Computed values

Crystal, System, Theory, "Shortest interfacial O–Ru bond, adsorbate O to surface Ru [angstrom]", max. O-C bond length (adsorbate) [angstrom], Intra-adsorbate C–H bond length [angstrom], Intra-adsorbate O–H bond length [angstrom]
"HCOOH* on F-precovered Ru(0001), 11.8 F nm⁻²", in-plane cell area 1.02 nm², rev-vdW-DF2, 2.02, 1.29, 1.10, 1.02